First-principles data

compound & system & method & remark & result \\
\hline
rutile TiO2 & (110) film strained 50% of the way to the lattice of WO2, space group Imma & DFT (PBEsol) & not checked against measurements & strain energy relative to the stress-free cell 44.7 meV per formula unit; mean in-plane stress (positive if tensile) -2.7 GPa; strain imposed on the film's plane through the basal lattice constant (positive if tensile) 3.23 %; strain imposed on the film's plane through lattice constant c (positive if tensile) -2.90 % \\
Ge-substituted rutile TiO$_2$ (1 Ge_Ti per 8-f.u. cell) & commensurately strained (101) thin film on SnO$_2$, film space group P1 & r2SCAN+rVV10 & not checked against measurements & strain energy relative to the stress-free cell 137.3 meV per formula unit; mean in-plane stress (positive if tensile) 12.0 GPa; strain imposed on the film's plane through the basal lattice constant (positive if tensile) 4.01 %; strain imposed on the film's plane through lattice constant c (positive if tensile) 8.70 % \\
oxygen-deficient Y-doped rutile TiO$_2$ (2 Ti-site Y and 1 O vacancy in 8 f.u.) & coherent (110) epitaxy on IrO$_2$, most stable of the configurations tested, Cm & r2SCAN+rVV10 & not checked against measurements; the rutile cell is partly reconstructed; for one orientation of the dopants & strain energy relative to the stress-free cell 76.7 meV per formula unit; mean in-plane stress (positive if tensile) -2.7 GPa; strain imposed on the film's plane through the basal lattice constant (positive if tensile) -5.57 %; strain imposed on the film's plane through lattice constant c (positive if tensile) 0.77 % \\
rutile-type TiO$_2$ & (101) film clamped to the lattice of SnO2, space group Pc & DFT (PBEsol) & not checked against measurements & strain energy relative to the stress-free cell 115.3 meV per formula unit; mean in-plane stress (positive if tensile) 10.2 GPa; strain imposed on the film's plane through the basal lattice constant (positive if tensile) 3.83 %; strain imposed on the film's plane through lattice constant c (positive if tensile) 9.26 % \\
Hf-substituted rutile TiO$_2$ (1 Hf_Ti per 8-f.u. cell) & (110) film clamped to the lattice of IrO2, space group Imm2 & r2SCAN+rVV10 & not checked against measurements; functionals give different space groups; for one orientation of the dopants & strain energy relative to the stress-free cell 120.3 meV per formula unit; mean in-plane stress (positive if tensile) 3.8 GPa; strain imposed on the film's plane through the basal lattice constant (positive if tensile) -3.18 %; strain imposed on the film's plane through lattice constant c (positive if tensile) 5.83 % \\
rock-salt polymorph of MgO & pseudomorphic (111) layer on TiN, R$\bar{3}$m symmetry & DFT (LDA) & not checked against measurements; functionals give different space groups & strain energy relative to the stress-free cell 0.4 meV per formula unit; mean in-plane stress (positive if tensile) 1.2 GPa; imposed biaxial strain (positive if tensile) 0.29 % \\
rutile TiO2 with 1 Al for Ti and 1 interstitial H in 8 formula units & lowest arrangement found, (110) film clamped to the lattice of IrO2, space group P1 & r2SCAN+rVV10 & not checked against measurements & strain energy relative to the stress-free cell 151.3 meV per formula unit; mean in-plane stress (positive if tensile) 7.7 GPa; strain imposed on the film's plane through the basal lattice constant (positive if tensile) -2.29 %; strain imposed on the film's plane through lattice constant c (positive if tensile) 7.42 % \\
rutile-type TiO$_2$ & (001) epitaxial film at a biaxial misfit strain of +3%, I$\bar{4}$ phase & DFT (PBEsol) & not checked against measurements & strain energy relative to the stress-free cell 49.2 meV per formula unit; mean in-plane stress (positive if tensile) 7.4 GPa \\
perovskite SrTiO3 with 1 La for Sr and 1 Al for Ti in 4 formula units & lowest arrangement found, (110) film at -2% biaxial strain, space group Pm & r2SCAN+rVV10 & not checked against measurements; for one orientation of the dopants; its symmetry isn't settled & strain energy relative to the stress-free cell 69.2 meV per formula unit; mean in-plane stress (positive if tensile) -8.5 GPa \\
Ti-site-substituted SrTiO$_3$ in the perovskite structure (1 Hf per 4 f.u.) & coherently strained (110) film, biaxial ε$_∥$ = 0%, P1 symmetry & r2SCAN+rVV10 & not checked against measurements; for one orientation of the dopants & strain energy relative to the stress-free cell 3.9 meV per formula unit; mean in-plane stress (positive if tensile) -0.8 GPa \\
Sr-site-substituted SrTiO$_3$ in the perovskite structure (4 Ba per 8 f.u.) & one quasi-random cell, (001) film clamped to the lattice of SrRuO3, space group P42mc & DFT (PBEsol) & not checked against measurements; for one orientation of the dopants & strain energy relative to the stress-free cell 4.9 meV per formula unit; mean in-plane stress (positive if tensile) -1.7 GPa; imposed biaxial strain (positive if tensile) -1.04 % \\
rock-salt polymorph of MgO & (001) film at 0% biaxial strain, space group Fm-3m & DFT (PBEsol) & not checked against measurements & strain energy relative to the stress-free cell 0.0 meV per formula unit; mean in-plane stress (positive if tensile) 0.0 GPa \\
SrZrO$_3$ (perovskite) & (001) epitaxial film at a biaxial misfit strain of -3%, P21/m phase & r2SCAN+rVV10 & not checked against measurements & strain energy relative to the stress-free cell 121.1 meV per formula unit; mean in-plane stress (positive if tensile) -9.3 GPa \\
rutile TiO2 with 1 Zr for Ti in 8 formula units & (001) film at 0% biaxial strain, space group C2/m & DFT (PBEsol) & not checked against measurements & strain energy relative to the stress-free cell 0.0 meV per formula unit; mean in-plane stress (positive if tensile) 0.0 GPa \\
Sr-site-substituted SrTiO$_3$ in the perovskite structure (4 Ca per 8 f.u.) & coherent (110) epilayer on SrRuO$_3$, single SQS cell with P1 symmetry & r2SCAN+rVV10 & not checked against measurements; the perovskite cell's tilts and polarity may come from its cation order; functionals give different space groups; for one orientation of the dopants & strain energy relative to the stress-free cell 21.9 meV per formula unit \\
oxygen-deficient Mg-doped rutile TiO$_2$ (1 Ti-site Mg and 1 O vacancy in 8 f.u.) & most stable configuration found, (110)-oriented film pseudomorphic on SnO$_2$, P1 symmetry & DFT (PBEsol) & not checked against measurements; for one orientation of the dopants & strain energy relative to the stress-free cell 182.4 meV per formula unit; mean in-plane stress (positive if tensile) 11.1 GPa; strain imposed on the film's plane through the basal lattice constant (positive if tensile) 3.46 %; strain imposed on the film's plane through lattice constant c (positive if tensile) 8.01 % \\
SrTiO$_3$ (perovskite) & (001) film clamped to the lattice of SrMoO3, space group Ima2 & r2SCAN+rVV10 & not checked against measurements & strain energy relative to the stress-free cell 23.0 meV per formula unit; mean in-plane stress (positive if tensile) 3.7 GPa; imposed biaxial strain (positive if tensile) 1.63 % \\
perovskite SrTiO3 with 4 Ba for Sr in 8 formula units & one quasi-random cell, (001) film at -1% biaxial strain, space group P42mc & DFT (LDA) & not checked against measurements; for one orientation of the dopants & strain energy relative to the stress-free cell 8.4 meV per formula unit; mean in-plane stress (positive if tensile) -2.9 GPa \\
Sr-site-substituted SrTiO$_3$ in the perovskite structure (3 Ba per 4 f.u.) & lowest arrangement found, (001) film clamped to the lattice of SrVO3, space group P4mm & DFT (PBEsol) & not checked against measurements; functionals give different forms of the perovskite cell; for one orientation of the dopants & strain energy relative to the stress-free cell 136.5 meV per formula unit; mean in-plane stress (positive if tensile) -9.3 GPa; imposed biaxial strain (positive if tensile) -3.91 % \\
Ruddlesden–Popper (RP) compound Sr$_4$Ti$_3$O$_{10}$ & (001) film at +0.5% biaxial strain, space group Cmc21 & DFT (PBEsol) & not checked against measurements; its symmetry isn't settled & strain energy relative to the stress-free cell 9.9 meV per formula unit; mean in-plane stress (positive if tensile) 1.4 GPa \\
rutile TiO2 with 2 Sc for Ti and 1 O vacancy in 8 formula units & lowest arrangement found, (110) film clamped to the lattice of RuO2, space group Imm2 & r2SCAN+rVV10 & not checked against measurements; for one orientation of the dopants & strain energy relative to the stress-free cell 53.4 meV per formula unit; mean in-plane stress (positive if tensile) -6.6 GPa; strain imposed on the film's plane through the basal lattice constant (positive if tensile) -3.69 %; strain imposed on the film's plane through lattice constant c (positive if tensile) 1.68 % \\
Ti-site-substituted SrTiO$_3$ in the perovskite structure (1 Zr per 4 f.u.) & coherently strained (110) film, biaxial ε$_∥$ = -2%, P1 symmetry & DFT (PBEsol) & not checked against measurements; for one orientation of the dopants & strain energy relative to the stress-free cell 57.0 meV per formula unit; mean in-plane stress (positive if tensile) -6.6 GPa \\
BaTiO$_3$ (perovskite) & pseudomorphic (111) layer on SrRuO$_3$, R3m symmetry & DFT (LDA) & not checked against measurements & strain energy relative to the stress-free cell 63.9 meV per formula unit; mean in-plane stress (positive if tensile) -8.5 GPa; imposed biaxial strain (positive if tensile) -2.12 % \\
oxygen-deficient Al-doped rutile TiO$_2$ (2 Ti-site Al and 1 O vacancy in 8 f.u.) & most stable configuration found, (101)-oriented film pseudomorphic on SnO$_2$, P1 symmetry & r2SCAN+rVV10 & not checked against measurements & strain energy relative to the stress-free cell 152.3 meV per formula unit; mean in-plane stress (positive if tensile) 12.9 GPa; strain imposed on the film's plane through the basal lattice constant (positive if tensile) 4.71 %; strain imposed on the film's plane through lattice constant c (positive if tensile) 8.37 % \\